Calculated properties

Task: estimate the DFT-r2SCAN result for Mg3Zn3S2Se4 in Cm (at the lattice parameters of Cd3Zn3S2Se4).
Answer: mean distance to the closest neighbouring atom 2.460 Å and average distance from the Mg site to its 4 nearest neighbors 2.551 Å